First-principles data

compound	space group	system	method	remark	result	experimental value
Fe5Si3	P63/mcm, #193	-	r2SCAN meta-GGA	-	D(E) averaged from about 0.4 eV below to about 0.4 eV above EF 0.637 states/eV per atom; spin polarisation of the electronic states near the Fermi level -56.35 %; largest on-site spin moment 2.169 μB	ordered moment = 1.05 μB (D8_8 (Mn5Si3 type), for Fe, 0 K, 4d site)
NbMoSe2Te2	P-6m2, #187	-	PBE+D3(BJ)	doubtful	D(E) averaged from about 0.4 eV below to about 0.4 eV above EF 0.514 states/eV per atom	-
LiLaGa6	P4/mmm, #123	-	revPBE+D3(BJ)	-	D(E) averaged from about 0.4 eV below to about 0.4 eV above EF 0.400 states/eV per atom	-
layered LiTiO2	R-3m, #166	-	DFT (PBEsol)	-	D(E) averaged from about 0.4 eV below to about 0.4 eV above EF 0.396 states/eV per atom	-
AgCu3As4S4	Pm, #6	neutral As vacancy defect (Vac_As) (site 2 of 4), 24 atoms per supercell	DFT (PBEsol)	-	D(E) averaged from about 0.4 eV below to about 0.4 eV above EF 0.234 states/eV per atom	-
Au3In2Ga4	P-3m1, #164	-	r2SCAN meta-GGA	-	D(E) averaged from about 0.4 eV below to about 0.4 eV above EF 0.307 states/eV per atom	-
ordered Hf0.5Ti0.5Si	Pmn21, #31	Al on the Si site (Al_Si) (next to 3 Hf, 2 Si and 4 Ti), site fraction 1/16	DFT (PBEsol)	-	D(E) averaged from about 0.4 eV below to about 0.4 eV above EF 0.361 states/eV per atom	-
Hf2VRe3	P63/mmc, #194	-	DFT-LDA	-	D(E) averaged from about 0.4 eV below to about 0.4 eV above EF 0.778 states/eV per atom	-
NbSi3C4	R3m, #160	neutral Si vacancy defect (Vac_Si) (site 1 of 3), 32 atoms per supercell	DFT (PBEsol)	doubtful: the average over energy may be far from the value at the Fermi level itself, and can even change the other way	D(E) averaged from about 0.4 eV below to about 0.4 eV above EF 0.332 states/eV per atom	-
TaFe3	Fm-3m, #225	-	DFT (PBE)	-	D(E) averaged from about 0.4 eV below to about 0.4 eV above EF 0.625 states/eV per atom; spin polarisation of the electronic states near the Fermi level 0.28 %; G_Hill 83.68 GPa; Young's modulus (Voigt–Reuss–Hill average) 222.0 GPa; highest phonon frequency at q = 0 for the cell used in the calculation 240.5 cm^-1; largest on-site spin moment 2.593 μB	-
TiTaCo6	P4/mmm, #123	neutral H interstitial defect (H_i), 32 atoms per supercell	MS2	-	D(E) averaged from about 0.4 eV below to about 0.4 eV above EF 0.568 states/eV per atom	-
PtSeS	P3m1, #156	neutral S-on-Se antisite (S_Se) (site 2 of 3), 36 atoms per supercell	rev-vdW-DF2	-	D(E) averaged from about 0.4 eV below to about 0.4 eV above EF 0.213 states/eV per atom	-
MgAl3	Cmmm, #65	neutral Al vacancy defect (Vac_Al) (next to 10 Al and 2 Mg), 32 atoms per supercell	DFT (PBE)	doubtful	D(E) averaged from about 0.4 eV below to about 0.4 eV above EF 0.371 states/eV per atom	-
germanium diselenide	P-3m1, #164	P on the Se site (P_Se), doped with 5.56% phosphorus	DFT-LDA	-	D(E) averaged from about 0.4 eV below to about 0.4 eV above EF 0.364 states/eV per atom	-
Nb2WCN2	P3m1, #156	-	DFT (PBE)	-	D(E) averaged from about 0.4 eV below to about 0.4 eV above EF 0.173 states/eV per atom	-
trinickel tetrasulfide	I41/amd, #141	Ga on the Ni site (Ga_Ni) (6-fold site), site fraction 1/12	r2SCAN meta-GGA	-	D(E) averaged from about 0.4 eV below to about 0.4 eV above EF 0.495 states/eV per atom	-
SnSb2S2Te2	R-3m, #166	-	DFT (PBEsol)	doubtful: the average over energy may be far from the value at the Fermi level itself, and can even change the other way	D(E) averaged from about 0.4 eV below to about 0.4 eV above EF 0.337 states/eV per atom	-
Ir2PtNiSi4	Pm, #6	-	r2SCAN meta-GGA	-	D(E) averaged from about 0.4 eV below to about 0.4 eV above EF 0.206 states/eV per atom	-
fluorite-type nickel disilicide	-	Co on the Ni site (Co_Ni), site fraction 1/16	r2SCAN meta-GGA	doubtful	D(E) averaged from about 0.4 eV below to about 0.4 eV above EF 0.270 states/eV per atom	-
Hf5NbC6	P-3m1, #164	Ta on the Nb site (Ta_Nb), site fraction 1/4	r2SCAN meta-GGA	-	D(E) averaged from about 0.4 eV below to about 0.4 eV above EF 0.183 states/eV per atom	-
NbWS2Se2	P-6m2, #187	Sb on the S site (Sb_S), site fraction 1/8	r2SCAN meta-GGA	-	D(E) averaged from about 0.4 eV below to about 0.4 eV above EF 0.375 states/eV per atom	-
TiVO4	Cmmm, #65	Nb on the vanadium site (Nb_V), site fraction 1/4	DFT (PBEsol)	-	D(E) averaged from about 0.4 eV below to about 0.4 eV above EF 0.361 states/eV per atom; spin polarisation of the electronic states near the Fermi level 83.68 %; net spin magnetic moment per cell 3.998 μB; largest on-site spin moment 1.208 μB	-
SnPt3S2Se6	P3m1, #156	Cl on the Se site (Cl_Se) (site 6 of 6), doped with 4.17% chlorine	DFT-LDA	-	D(E) averaged from about 0.4 eV below to about 0.4 eV above EF 0.182 states/eV per atom	-
NbMo2TiN4	P2/m, #10	W on the Mo site (W_Mo) (site 2 of 2), doped with 12.5% tungsten	DFT (PBEsol)	-	D(E) averaged from about 0.4 eV below to about 0.4 eV above EF 0.328 states/eV per atom	-
MgBC	P-6m2, #187	neutral C-on-B antisite (C_B), 36 atoms per supercell	DFT (PBEsol)	-	D(E) averaged from about 0.4 eV below to about 0.4 eV above EF 0.173 states/eV per atom	-
TiTaNbC3	P3m1, #156	-	RPBE	-	D(E) averaged from about 0.4 eV below to about 0.4 eV above EF 0.333 states/eV per atom	-
zinc-blende Sn0.5Ge0.5	-	-	PW91	-	D(E) averaged from about 0.4 eV below to about 0.4 eV above EF 0.076 states/eV per atom	-
Ge3C	P3m1, #156	In on the Ge site (In_Ge) (next to 4 Ge), site fraction 1/27	DFT-LDA	-	D(E) averaged from about 0.4 eV below to about 0.4 eV above EF 0.231 states/eV per atom	-
ordered Ta0.8Nb0.2C	R-3m, #166	-	DFT (PBEsol)	-	D(E) averaged from about 0.4 eV below to about 0.4 eV above EF 0.336 states/eV per atom	-
C15 ZrNi2	-	Ti on the Zr site (Ti_Zr), doped with 25% titanium	DFT-LDA	-	D(E) averaged from about 0.4 eV below to about 0.4 eV above EF 1.091 states/eV per atom	-
TiMoSe2Te2	P-6m2, #187	at a (0001) biaxial strain of -0.8%, indices referred to the ordered structure's axes	PBE+D3(BJ)	-	D(E) averaged from about 0.4 eV below to about 0.4 eV above EF 0.529 states/eV per atom	-
NbMoAl10	R-3, #148	Ta on the Mo site (Ta_Mo), site fraction 1/4	PBE+rVV10L	-	D(E) averaged from about 0.4 eV below to about 0.4 eV above EF 0.244 states/eV per atom	-